First-principles data

monoclinic ZnCd6STe6 (Cm, #8), +1% equibiaxial strain in (100)
functional: HSE06@PBE
theoretical smallest valence-to-conduction band gap at the same k-point: 1.388 eV

rock-salt scandium mononitride (Fm-3m, #225)
functional: PBE
mean density of states in a window of roughly ±0.2 eV centred on E_F: 0.020 states/eV per atom